First-principles data

KNa2SbS4 [I-42m], (001) surface, 3.9 Å film; r2SCAN meta-GGA; surface energy: 0.22 J/m²
V2CSi(11-20) slab [R-3m, rhombohedral], 8.6 Å slab; DFT (PBEsol); surface energy: 2.62 J/m²